Simulation summary

Within r2SCAN meta-GGA, Sc4MgAg3 [Pmmm] is found to have a phonon-limited resistivity at 300 K along the best direction in r2SCAN of 31.03 μΩ cm.

Within the Boltzmann equation for a metal (r2SCAN, scaled by Ziman's formula, with PBEsol's spin-orbit correction), Ta2WMo3 [P4mm] (spin-orbit: if heavy) is found to have a phonon-limited resistivity at 77 K by Ziman's formula in r2SCAN, with any correction for spin-orbit coupling of 0.57 μΩ cm.

Within HSE06 hybrid DFT, Ca2BC3O5N3 [R3] is found to have a calculated band gap of 5.70 eV.

Within r2SCAN+rVV10, BaIn2SnTe4 [P-42_1c] is found to have a density of 6.12 g/cm³, an energy above competing phases of 148 meV/atom, a cohesive energy of 3.32 eV/atom and a states at Fermi level of 0.23 per eV per atom.

A (11-1) slab of Co2TiO6 [P2_1/c] was studied in r2SCAN meta-GGA, where its surface energy equals 0.88 J/m².

Within r2SCAN+D4, Ga4Ge3SiSe4 [P-3m1] is found to have a density of 4.87 g/cm³ and an energy above competing phases of 7 meV/atom.

Within r2SCAN+rVV10, Ga2PSe [P42/m] is found to have a density of 4.33 g/cm³ and a cohesive energy of 3.56 eV/atom.

Within r2SCAN meta-GGA, FeCoNi6 [Fm-3m] is found to have a density of 9.04 g/cm³, an energy above competing phases of 11 meV/atom, a cohesive energy of 4.70 eV/atom and a states at Fermi level of 0.78 per eV per atom.